Calculated properties

* Ti-W-Al-Co compound TiWAl$_2$Co$_2$ in P$\bar{4}$m2, 2:2 superlattice: MACE-MPA-0 (machine-learned potential) bulk elastic modulus 187 GPa